Simulation summary

- RaPdPb in P213: r2SCAN+rVV10 net spin moment 0.0 μB per atom
- B₁₄Ba₆O₂₇ in C2: DFT (r2SCAN) average volume per atom 14 Å3/atom